According to LDA, tetragonal Co₃V₂ (I4/mmm) has a density of states within about 0.2 eV of the Fermi energy of 1.063 states/eV per atom, a spin polarisation in the vicinity of the Fermi level of -18.71 % and a maximum local spin moment of 0.918 Bohr magnetons.
According to PBEsol, tetragonal MoRuTi₂ (P4/mmm) has a density of states within about 0.2 eV of the Fermi energy of 0.788 states/eV per atom, a Fermi velocity averaged over the Fermi surface of 4.900 10⁵ m/s, a Voigt–Reuss–Hill shear modulus of 82.19 GPa, a VRH Young's modulus of 218.0 GPa, a c11 of 341.5 GPa and a c12 of 157.5 GPa.